Simulation summary

[PBEsol + Landauer transport] Co substituting for Cu at the (101)[010] symmetric tilt grain boundary in θ-CuAl₂, solute coverage of 1.08 nm⁻² (remark: the same calculation in r2SCAN missed its lab check on pure metals' clean boundaries; a lower structure of the clean boundary exists; may not be converged): ΔRA relative to the clean boundary = 0.045 fΩ m², specific resistance (resistance × area) = 0.682 fΩ m², mean electron reflectance = 40.8 %, area-normalized Landauer conductance = 0.5986 ×10¹⁵ S/m²
[ωB97M-V/SMD//B3LYP-D4 with no outer waters] the aqueous equilibrium [Hf(OH)2(H2O)6]²⁺ + C6H6O2 ⇌ [Hf(C6H5O2)(OH)(H2O)5]²⁺ + 2 H2O, ligand, in any protonation state: catecholate (remark: not checked against measurements, and ωB97M-V/SMD's mean absolute error on binding constants is 8.1 log units): logarithm of the equilibrium constant (log_10 K) at 25 °C = 3.1, ΔrG° at 25 °C = -18.0 kJ mol⁻¹
[PBE0-D3(BJ)/SMD//B3LYP-D4 with no outer waters] the aqueous conversion of [WO2(C2H3O2)(OH)2(H2O)]⁻ (distorted octahedral, singlet, ligand bound by 1 carboxyl O) to [WO2(C2H3O2)(OH)2]⁻ (trigonal bipyramidal, singlet, ligand bound by 1 carboxyl O), balanced by liquid water; ligand, in any protonation state: acetate (remark: not checked against measurements): standard Gibbs free energy change at 25 °C = -5.6 kJ mol⁻¹
[r2SCAN+rVV10] bare W(110), reaction HfCp(NMe2)3 → C11H22HfN3* + H* (by C-H scission; HfCp(NMe2)3 = (cyclopentadienyl)tris(dimethylamido)hafnium) at a full inhibitor layer of (dimethylamino)trimethylsilane (bound by SiMe3(NMe2) → SiC5H14N* + ½ H2; 2.0 per nm²), less one molecule per cell,, 1.48 nm² cell (remark: an unconfirmed saddle): TS bond length of the reacting C–H pair = 1.39 Å, TS bond length of the reacting H–W pair = 2.14 Å, TS bond length of the reacting C–W pair = 3.24 Å
[rev-vdW-DF2] TiF₂(ads) → TiF(ads) + F(ads) on Si-terminated C54-phase TiSi₂(111) (remark: this method puts whole depositions too far uphill): ΔE of reaction with adsorbates at infinite separation = 0.03 eV
[HSE06 ΔSCF] SiO2 on Si(001) under 1.5% biaxial tension, Si atom (bonded to 3 Si at 2.31 to 2.40 Å; 0.0 Å from the defect's centre; 0.7 Å into the Si from the interface) at a Si dangling bond (backed by three Si, a centre of the Pb family) (charge -1; 0.7 Å into the Si from the interface) in a stack (remark: atoms' shifts narrowly missed their lab check; one small model of the interface; the frozen core made Si's shifts 12% too large in test molecules): ΔBE(Si 2p) vs. the interior mean of defect-free Si = -1.61 eV
[r2SCAN+rVV10] low-cristobalite SiO₂(101) (single-silanol coverage: 4.9 nm⁻²), band of the symmetric C-H stretch of CH3 bonded to In (2 modes per cell) at the reacting site after the step O-H* + InMe3 → O-InMe2* + CH4, cell area 1.6 nm² (remark: such values missed their lab check in r2SCAN+rVV10; the product may have lower forms): intensity-weighted harmonic frequency ΣI_iω_i/ΣI_i = 3031 cm-1, Morse-estimated fundamental ν01 = 2904 cm-1, harmonic frequency with H replaced by D = 2172 cm-1
[transition-state theory on ωB97M(2)//PBE0-D3(BJ)] gas-phase reaction Ga(OiPr) → Ga(OH) + propene (remark: not checked against measurements): log10 of the high-pressure-limit rate constant in s⁻¹ at 200 °C = -15.5, log10 of the high-pressure-limit rate constant in s⁻¹ at 300 °C = -10.3, log10 of the high-pressure-limit rate constant in s⁻¹ at 400 °C = -6.7
[rev-vdW-DF2] adsorbed C₂H₂ on Rh(111) with preadsorbed CHC at 3.0 per nm², surface cell area 1.01 nm²: net adsorbate charge (Bader partitioning of the electron density) = -0.30 e, adsorption-induced work function shift Δφ = -0.29 eV, wavenumber of the stiffest harmonic adsorbate mode = 3020 cm-1
[rev-vdW-DF2//r2SCAN+rVV10] HfF₄ on the bare Cu₂O(111) surface, adsorbed without dissociation, 0.81/nm² (remark: not checked against measurements; distant slab atoms move, so it may depend on the cell's size; the surface is metastable, as it has a lower form): adsorption energy E_ads (negative = exothermic) = -1.84 eV
[rev-vdW-DF2] SiI3N(C(CH3)(NCH3))(CH3) adsorbed on Si-terminated MnP-type RhSi(011) (axes b < a < c) (remark: a lower, chelated state may have been missed): shortest interfacial N–Si bond, adsorbate N to surface Si = 1.92 Å, shortest interfacial I–Rh bond, adsorbate I to surface Rh = 2.82 Å, longest C-N bond length in the adsorbate = 1.48 Å, intra-adsorbate C–C bond length = 1.50 Å, N-Si bond length of the adsorbed species = 1.83 Å, longest Si-I bond length in the adsorbate = 2.62 Å
[PBEsol on r2SCAN geometries] WC (tungsten carbide) (P6̄m2), carbon-site ruthenium (Ru_C), Δμi ≤ 0 and vacancy E_f ≥ 0 as the only bounds on the rich limits, no limits from other compounds (remark: not checked against measurements): E_sol(Ru), W-rich, μ_Ru = E_bulk(Ru) = 7.43 eV, E_sol(Ru), C-rich, μ_Ru = E_bulk(Ru) = 7.92 eV